Compound, Symmetry, Case, Method, Remark, Result
t-ZrO₂:Ba (P42/nmc) with 3.12% Ba on the cation sublattice and 1.56% charge-compensating V_O on the O sublattice, -, "coherent with the (111) plane of the polar phase at -2% biaxial strain, in its own most stable orientation, one SQS supercell (Zr₃₁BaO₆₃)", r2SCAN+rVV10, "the tetragonal cell is distorted, and is tetragonal only on average", density 6.070 g/cm³; effective polar phonon frequency 238 cm-1
P21/c monoclinic phase of ZrO₂ with Ge dopants occupying 9.38% of cation sites, -, "fully relaxed Zr₂₉Ge₃O₆₄ supercell, one special quasi-random structure", r2SCAN+rVV10, -, monoclinic angle 98.4 degrees; volume per cation site 34.78 Å³
the 180° domain wall on (010) in polar orthorhombic (Pca21) ZrO2, -, "with the tetragonal pattern reversed and the polar layers shifted by half a cell, strained across the polar axis by 0% along a and +3% along b", r²SCAN, not checked against measurements; the cell's two walls may interact; the path didn't fully converge, barrier for the whole wall to move one step (with oxygen staying in its cation tetrahedron) 326.9 mJ/m²
ZnInGaO₄, R3m, Be_Ga center, r2SCAN with HSE06 band edges + a polaron self-interaction correction, such peaks were too low in GaN; this method missed its lab check on levels, emission peak if radiative (electron capture at charge 0) 0.65 eV
reaction Cu(Me-amd)* + H* → Cu* + HMe-amd* on Al-terminated θ-CuAl2(001), -, "HMe-amd: N,N'-dimethylacetamidine, Me-amd: N,N'-dimethylacetamidinate", harmonic transition-state theory on optB88-vdW//rev-vdW-DF2, "the same calculation in rev-vdW-DF2 missed its lab check on barriers; the surface itself rearranges; only an estimate, as no saddle converged", "log10 of the forward rate constant in s⁻¹ (200 °C, per site at unit coverages) -0.6; log10 of the forward rate constant in s⁻¹ (300 °C, per site at unit coverages) 1.6; log10 of the forward rate constant in s⁻¹ (400 °C, per site at unit coverages) 3.2; log10 of the backward rate constant in s⁻¹ (300 °C, per site at unit coverages) 3.4"
hexagonal NaNbO₃ with 4H stacking, -, under stress-free conditions, LDA, not checked against measurements; functionals give different forms of the 4H hexagonal cell; the 4H hexagonal cell's phonons weren't tested, energy relative to the perovskite phase 592.2 meV per formula unit
O vacancy near the interface of HfO₂ on SiO₂ on Si(001), -, "0.3 Å into the Si from interface 1, the upper (001) face of Si against SiO2, total charge 0, reaction: Si-Si + H2 → Si-H + H-Si", HISS, one path at one site in one model; not checked against measurements, forward barrier 2.54 eV; reverse barrier 1.76 eV; reaction energy (final less initial state) 0.78 eV
gas-phase reaction Y(OtBu)3 + H2O → Y(OH)(OtBu)2 + tBuOH, -, -, ωB97M-V//PBE0-D3(BJ), not checked against measurements, reaction enthalpy at 298 K 6.4 kJ/mol; Gibbs energy of reaction at 298 K and 1 bar -1 kJ/mol; Gibbs energy of reaction at 500 K and 1 bar -9 kJ/mol; Gibbs energy of reaction at 700 K and 1 bar -17 kJ/mol
"Si(110), with one H on each top Si atom", -, "etch step (*Si)(*SiH)2Si(OH) + H2O(g) → (*Si)(*SiH)Si(OH)2 + *SiH2 (H2O breaking the Si-Si chain bond), 1.25 nm² cell", r2SCAN+rVV10, -, "change in the cell's outward dipole (at the transition state, from the surface before the step) 0.18 e Å; Hirshfeld charge of the reacting O atom (at the transition state) -0.25 e; Hirshfeld charge of the reacting H atom (at the transition state) 0.02 e; change in the cell's outward dipole (with the products adsorbed, from the surface before the step) 0.02 e Å"
pseudomorphic Mo/Rh(111), -, 3 monolayers, r2SCAN+rVV10, the slab's magnetism may be an artefact, work function 5.35 eV; shortest distance from the first layer to substrate Rh 2.65 Å; Bader charge per atom of the first layer 0.30 e; magnitude of the top layer's Hirshfeld spin moment per atom 0.00 μB; top layer's d-band centre relative to the Fermi level -0.01 eV
monoclinic (P21/c) ZrO2 with Si on 6.25% of the cation sites, -, "clamped to the polar phase's (111) plane at +2% biaxial strain, in its own lowest orientation, one quasi-random Zr30Si2O64 cell", PBEsol, not checked against measurements, shortest edge of the pseudocubic cell 4.962 Å; middle edge of the pseudocubic cell 5.170 Å; longest edge of the pseudocubic cell 5.278 Å
gaseous SeOBr2, -, name: dibromooxoselenium, ωB97M-V//ωB97X-D3(BJ), -, Se 4p share of the extra electron's orbital in the relaxed anion 52 %; O 2p share of the extra electron's orbital in the relaxed anion 29 %; Br 4p share of the extra electron's orbital in the relaxed anion 18 %; root-mean-square radius of the extra electron's orbital in the relaxed anion 1.9 Å
NO adsorbed on TiN(111) with a full monolayer of O at the next N lattice sites and 1/3 ML H bonded to the O, -, "intact molecule, surface coverage 1.08 nm^-2", vdW-DF2, not checked against measurements; an idealized termination; a bond of the surface opens, adsorption energy (negative if bound) -2.58 eV
Ge (Fd-3m) doped with 1.56 at.% substitutional Te (6.8×10²⁰ cm⁻³), -, "periodic neutral impurities, r2SCAN lattice of the undoped host, spin-orbit coupling neglected, conduction band minimum taken at the L point", TASK on r2SCAN geometries, not checked against measurements; the band edge that is followed isn't the host's outermost in this method, computed band gap of the undoped host 0.785 eV
a-In-Ga-Zn-O (In:Ga:Zn = 1:1:4) containing an H_i defect, -, "realization no. 4 of the 156-atom cell, electron chemical potential at the CBM, atomic reference ½H₂", HSE06 (relaxed in HSE06), a learned potential made the glass; not checked against measurements, "formation energy at the most stable site (charge +1) -0.83 eV; formation energy at the most stable site (charge -1, counting only the hydride at -1) 0.13 eV"
bare (111) face of copper, -, "reaction Ru(EtCp)2 → Ru(EtCp)* + EtCp* (Ru(EtCp)2 = bis(ethylcyclopentadienyl)ruthenium) at a full inhibitor layer of 3-hexyne (bound by hexyne → C6H9* + ½ H2; 2.7 per nm²), 1.48 nm² supercell, gas pressure 10 Pa", transition-state theory on r2SCAN+rVV10, "not checked against measurements; a surface atom is drawn up, over an unknown barrier; from a constrained structure, not a true saddle; the final products' energy is unknown; with estimated vibrations", "log10 of the net rate per site in s⁻¹, ignoring competing reactions (150 °C) -39.7; log10 of the net rate per site in s⁻¹, ignoring competing reactions (250 °C) -32.2; log10 of the net rate per site in s⁻¹, ignoring competing reactions (350 °C) -27.1"